{"compound": "α-cristobalite SiO₂(101) surface with 4.9 single silanol groups per nm²", "system": "surface O atom (bonded to H and Si, and to Al of the adsorbate; 0.1 Å below the adsorbate-free surface's top heavy atom) beside the adsorbed product of the step O-AlEt2* + NH3 → O-AlEt(NH2)* + C2H6 (earlier: AlEt3 monomer binds at O-H and loses Et as C2H6), coverage 0.61 per nm²", "method": "r²SCAN ΔSCF on r²SCAN+rVV10 geometries", "remark": "its lab check passed, but had no case like this; the product may have lower forms", "core-level O 1s binding energy (from the vacuum level of the adsorbate-free surface, calibrated to one measured line) [eV]": 540.03, "core-level O 1s binding-energy shift (relative to the substrate's own line) [eV]": 2.06, "initial-state part of the O 1s shift (relative to the substrate's own line) [eV]": 1.75, "final-state (screening) part of the O 1s shift (relative to the substrate's own line) [eV]": 0.31}
{"compound": "O_i in a-In-Zn-O (In:Zn = 1:3)", "system": "at a site where it rests at charge 0 as a peroxide ion, with O bonded to Zn at 1.94 Å, Zn at 2.09 Å, In at 2.42 Å, and O bonded to Zn at 2.01 Å, In at 2.16 Å, Zn at 2.50 Å", "method": "HISS", "remark": "a learned potential made the glass; not checked against measurements, and a related check on crystals missed; a single hole may be bound too weakly; one site in one model", "transition level below conduction band (0/-1) [eV]": 0.50, "transition level below conduction band (-1/-2) [eV]": 1.06, "transition level above valence band (0/-1) [eV]": 2.36, "transition level above valence band (-1/-2) [eV]": 1.80}
{"compound": "O vacancy near the interface of a HfO₂ and SiO₂ bilayer on Si(110), HfO₂ outermost", "system": "1.2 Å into the amorphous SiO2 from interface 1, the upper (110) face of Si against SiO2, total charge 0, reaction: Si-Si + H2 → Si-H + H-Si", "method": "r²SCAN+rVV10 + transition-state theory with a kT/h prefactor", "remark": "one path at one site in one model; not checked against measurements", "log10 of the zero-point-corrected forward rate per second (at 125 °C)": -3.4, "log10 of the zero-point-corrected forward rate per second (at 400 °C)": 3.5, "log10 of the zero-point-corrected reverse rate per second (at 125 °C)": -18.0, "log10 of the zero-point-corrected reverse rate per second (at 400 °C)": -5.1}
{"compound": "Zr at the Σ11 (332)[1-10] symmetric tilt grain boundary in bcc Mo", "system": "substituting for Mo 3.8 Å from the boundary plane, one solute atom per 0.93 nm²", "method": "DFT (r2SCAN)", "remark": "this method missed its lab check", "segregation energy from a substitutional site in bulk Mo (negative if bound) [eV]": 0.01}
{"compound": "bare C54-TiSi2(001)", "system": "Cl atom (bonded to Zr, and to Ti of the surface; Cl-Zr 2.51 Å, Cl-surface Ti 2.45 Å; one of 2 alike) of intact adsorbed ZrCl4, coverage 0.64 per nm²", "method": "r²SCAN+rVV10", "remark": "the thin slab distorts; the surface is metastable, as it has a lower form; partly dissociated, with a bond stretched by over 18%", "height above the adsorbate-free surface's top heavy atom [Å]": 2.5}
{"compound": "reaction NiCp2* → Ni(Cp)* + (Cp)* on Si-terminated NiSi2(111)", "method": "r²SCAN+rVV10//rev-vdW-DF2", "remark": "the same calculation in rev-vdW-DF2 missed its lab check; DFT didn't follow the whole path", "activation barrier from the adsorbed reactant [eV]": 0.54, "energy of the transition state relative to the gas-phase reactant [eV]": -0.48}
{"compound": "amorphous In-Ga-Zn oxide (In:Ga:Zn = 4:2:3)", "system": "Ga atom (bonded to 5 O; 3.43 Å from the defect) at an O vacancy (charge 0; the missing O was bonded to 3 In and 1 Zn; nearest metals In at 1.9 Å, In at 2.2 Å, Zn at 2.3 Å, In at 2.3 Å and Zn at 3.2 Å)", "method": "DFT (r2SCAN)", "remark": "not checked against measurements; a learned potential made the glass; it may ionize in a larger cell; with the core hole its sign may differ", "initial-state Ga 1s binding-energy shift (relative to its element's mean in the defect-free film) [eV]": 0.36, "initial-state Ga 1s binding-energy shift (relative to the same atom without the defect) [eV]": 0.19}
{"compound": "Si(111), with one Cl on each top Si atom", "method": "HSE06+D3(BJ)//r²SCAN+rVV10", "remark": "a thin slab's edges, which may be those of its other face", "valence band maximum relative to the vacuum level [eV]": -6.26, "conduction band minimum relative to the vacuum level [eV]": -4.64}
{"compound": "clean Ru(0001) surface versus an a-SiO₂ surface with 4.1 OH groups per nm²", "system": "initial uptake of tris(dimethylamino)silane with no inhibitor, precursor at 10 Pa", "method": "transition-state theory on rev-vdW-DF2//r²SCAN+rVV10 (no better than guessing on published processes)", "remark": "this method missed its lab check on sticking probabilities; first steps on ideal surfaces, not a film's selectivity; one patch of a glass that a learned potential made; the slab has a lower form; this approach missed its lab check on selectivity; uptake on Ru(0001) may be too high", "log10 of the uptake rate on Ru(0001) over that on SiO2 (150 °C)": 2.9, "log10 of the uptake rate on Ru(0001) over that on SiO2 (250 °C)": 3.8, "log10 of the uptake rate on Ru(0001) over that on SiO2 (350 °C)": 4.4}
{"compound": "RuO₄ on H-terminated Si₀.₅Ge₀.₅(100)-(2×1), with one H per dimer atom", "system": "coverage 0.82 per nm², intact", "method": "r²SCAN+rVV10", "remark": "the gap nearly closes, so it's sensitive to the cell and method; one random arrangement of the alloy; at best metastable, as a reacted form is lower in r2SCAN+rVV10; a bond of the surface opens", "net Bader charge on the adsorbate [e]": -1.73, "vacuum level shift on adsorption [eV]": 0.32}
{"compound": "AlFI₃(a) → AlFI₂(a) + I(a) on RhAl(110)-Al/Rh", "method": "harmonic transition-state theory on rev-vdW-DF2", "remark": "this method missed its lab check on barriers; an adsorbate has partly split; the barrier may be too low, as DFT didn't follow the whole path", "log10 of the forward rate constant in s⁻¹ (200 °C)": 10.5, "log10 of the forward rate constant in s⁻¹ (300 °C)": 10.8, "log10 of the forward rate constant in s⁻¹ (400 °C)": 11.0}
{"compound": "the reaction HN(CH3)2* → N(CH3)2* + H* on Si-terminated tetragonal MoSi2(112) precovered with 2.4 N(CH3)2 per nm²", "system": "1.24 nm² cell", "method": "optB88-vdW//rev-vdW-DF2", "remark": "the same calculation in rev-vdW-DF2 missed its lab check on clean surfaces' barriers; any barrier to entering the layer is left out", "energy of the transition state relative to the gas-phase reactant [eV]": -0.27}
{"compound": "an adlayer of atomic Ni on Ni(111)", "system": "0.85 nm² cell", "method": "optB88-vdW//rev-vdW-DF2", "remark": "not checked against measurements", "mean formation energy per adsorbate (1.2 per nm², against Ni(s)) [eV]": 1.11, "mean formation energy per adsorbate (18.9 per nm², against Ni(s)) [eV]": 0.01}
{"compound": "bixbyite In2O3", "space_group": "Ia-3", "system": "As on O's site", "method": "r²SCAN with HSE06 band edges", "remark": "an unsure finite-size correction; the host's gap may be too narrow; this method missed its lab check", "transition level above valence band (+3/+1) [eV]": 2.00, "transition level below conduction band (+3/+1) [eV]": 0.61}
{"compound": "amorphous indium gallium zinc oxide with an atomic ratio of In:Ga:Zn = 1:1:2", "system": "O atom (of a hydroxyl; neighbours Zn at 2.13 Å (which has 4 O), In at 2.17 Å (5 O), In at 2.39 Å (5 O); H at 1.018 Å; 1.02 Å from the defect) at interstitial H (charge +1; as a hydroxyl; nearest metals In at 2.5 Å, Zn at 2.5 Å, In at 2.7 Å, In at 2.7 Å and Zn at 2.7 Å)", "method": "LAK with a full core hole on r²SCAN geometries", "remark": "such values missed their lab check; a learned potential made the glass", "shift of the onset of the O K-edge absorption (relative to the same atom without the defect) [eV]": 1.95, "shift of the centroid of the O K-edge absorption (relative to the same atom without the defect) [eV]": 0.86}
{"compound": "InGaZnO₄ in the amorphous state", "system": "O atom (bonded to 1 In, 2 Ga and 1 Zn; 2.64 Å from the defect) at interstitial H (charge -1; as H on metal; nearest metals Ga at 1.7 Å, Zn at 1.8 Å, Ga at 2.9 Å, Zn at 2.9 Å and Ga at 3.2 Å)", "method": "DFT (r2SCAN)", "remark": "not checked against measurements; a learned potential made the glass; usually not the lowest form at this charge; without the cell's charged background, about 0.2 eV higher per unit of positive charge; with the core hole its sign may differ", "initial-state O 1s binding-energy shift (relative to its element's mean in the defect-free film) [eV]": 0.00, "initial-state O 1s binding-energy shift (relative to the same atom without the defect) [eV]": -0.18}